Computed values

| compound | space group | theory | remark | energy relative to the composition-weighted average of TeSe2 and WSe2 in their R-3m forms [meV atom⁻¹] |
|---|---|---|---|---|
| WTeSe4 | P2/m | r2SCAN+SOC | doubtful: it includes the strain energy of another functional's geometry | 59.87 |